| crystal | case | method | remark | surface stress component parallel to the 5.06 Å lattice vector (positive = tensile) [N/m] | surface stress τ transverse to the 5.06 Å unit-cell edge (τ > 0 tensile) [N/m] | absolute value of the shear surface stress τ_xy with x parallel to the 5.06 Å lattice vector [N/m] |
|---|---|---|---|---|---|---|
| unsupported (210) nanosheet comprising 3 cationic layers of antipolar Pbca-Hf₀.₅Zr₀.₅O₂ | indexing cell: 10.0 × 5.2 × 5.1 Å, cation order: alternating Hf/Zr planes, adsorbates: none | r²SCAN+rVV10 | not checked against measurements; it may have no barrier to the lower form; only metastable | -1.79 | 3.73 | 0.00 |